DFT results

We ran r2SCAN+rVV10 on the reaction O-ZnEt* + H2O → O-Zn(OH)* + C2H6 (co-reactant's ligand exchange; following O-H* + ZnEt2 → O-ZnEt* + C2H6; the grafted Zn is bonded to one O and one OH of the surface) on hydroxylated rutile SnO2(110) with 4.7 terminal OH and 4.7 bridging OH per nm² (A = 1.29 nm² per surface cell) (remark: sensitive to the slab's thickness) and found that its Bader partial charge of the reacting zinc atom at the transition state is 1.26 e, its Bader partial charge of the reacting carbon atom at the transition state is -0.39 e, its Bader partial charge of the reacting oxygen atom at the transition state is -1.25 e and its Bader partial charge of the reacting hydrogen atom at the transition state is 0.45 e.